DFT results

According to rev-vdW-DF2, HfS2 (P63/mmc) has a heat of formation of -1.51 eV atom⁻¹.
According to OFR2, Ba3Ga2Ge2 (Immm) has a heat of formation of -0.65 eV atom⁻¹.
According to PBEsol, hafnium antimonide (HfSb) (Cmcm) has a heat of formation of -0.60 eV atom⁻¹.
According to r2SCAN, gallium yttrium nitride (Ga4Y3N7) (R3m) has a heat of formation of -0.79 eV atom⁻¹.
At the PET-MAD-S 1.6 (machine-learned potential) level, the Sr-Ru-Cu-Zn compound Sr2RuCuZn6 (C2/m) shows a heat of formation of -0.20 eV atom⁻¹.
According to HSE06, ordered Pb2MgSe2.5Te0.5 (P-3m1) has a heat of formation of -0.78 eV atom⁻¹.
At the AM05 level, Mg2LuSbO6 (C2/m) (remark: doubtful: it includes the strain energy of another functional's geometry) shows a heat of formation of -2.41 eV atom⁻¹.
According to mBEEF, the Sc-Pt-Pd-Zn compound Sc4PtPd2Zn (R-3m) has a heat of formation of -0.97 eV atom⁻¹.
At the HSE06 level, Ti3MoCN (Amm2) (remark: doubtful: it includes the strain energy of another functional's geometry) shows a heat of formation of -0.96 eV atom⁻¹.
At the SCAN+rVV10 level, iridium silicide (Ir3Si) (Fm-3m) shows a heat of formation of 0.31 eV atom⁻¹. Experiment gives Ir3Si (I4/mcm) a formation enthalpy of -36.7 kcal/mol (298 K).
According to LDA, SiPtGe (Pnma) (remark: doubtful: it includes the strain energy of another functional's geometry) has a heat of formation of -0.27 eV atom⁻¹.
According to r2SCAN, CaSeF (C2/m) has a heat of formation of -2.67 eV atom⁻¹.
At the PBEsol level, the Na-In-Bi compound NaInBi (P1) shows a heat of formation of -0.18 eV atom⁻¹.
According to PBEsol, Ni3Ag2PtCu9 (Cm) has a heat of formation of 0.10 eV atom⁻¹.
At the MACE-MPA-0 (machine-learned potential) level, the Mg-Ir-Ag-In compound MgIrAgIn (P-42m) shows a heat of formation of -0.20 eV atom⁻¹.
According to PBEsol, ordered In0.2Ga0.8P0.4As0.6 (Imm2) has a heat of formation of -0.30 eV atom⁻¹.
At the r2SCAN level, SrCaPb4O10 (P1) shows a heat of formation of -1.57 eV atom⁻¹.
According to LDA, Fe2Co (Cmcm) has a heat of formation of 0.03 eV atom⁻¹.
According to HSE06, SbGaCl6 (R-3) (remark: doubtful: it includes the strain energy of another functional's geometry) has a heat of formation of -0.90 eV atom⁻¹.
According to PET-OMat-S (machine-learned potential), calcium iron iridium germanide (Ca2FeIr4Ge3) (P-4m2) has a heat of formation of -0.54 eV atom⁻¹.
At the PBEsol level, radium tin fluoride (RaSnF6) (R-3) shows a heat of formation of -3.08 eV atom⁻¹.
According to LDA, Ti6CSe2 (C2/m) (remark: doubtful: it includes the strain energy of another functional's geometry) has a heat of formation of -0.86 eV atom⁻¹.
At the PBEsol level, mercury gallium fluoride (HgGaF5) (Immm) shows a heat of formation of -2.08 eV atom⁻¹.
According to PET-OMat-S (machine-learned potential), vanadium indium carbide (V5InC2) (Immm) has a heat of formation of -0.28 eV atom⁻¹.
According to SCAN, LuNbO4 (I41/amd) has a heat of formation of -3.36 eV atom⁻¹.
At the AM05 level, the Ti-Pt-Ni-Ga compound TiPtNiGa (F-43m) shows a heat of formation of -0.68 eV atom⁻¹.
At the MS1 level, La2Al4Si4ON (P4/mmm) (remark: doubtful: it includes the strain energy of another functional's geometry) shows a heat of formation of -0.45 eV atom⁻¹.
According to PBEsol, double perovskite Ba2CuOsO6 has a heat of formation of -1.83 eV atom⁻¹.
According to BLYP, the Co-Ga compound Co5Ga3 (Cmmm) (remark: doubtful: it includes the strain energy of another functional's geometry) has a heat of formation of 0.03 eV atom⁻¹.
At the HSE06 level, Rh2Cu3Pt3 (C222) (remark: doubtful: it includes the strain energy of another functional's geometry) shows a heat of formation of -0.06 eV atom⁻¹.
According to LDA, Ti2TaMo5 (P4/mmm) (remark: doubtful: it includes the strain energy of another functional's geometry) has a heat of formation of -0.12 eV atom⁻¹.
According to r2SCAN, the La-Pd-Hg compound La3Pd4Hg4 (Immm) has a heat of formation of -0.69 eV atom⁻¹.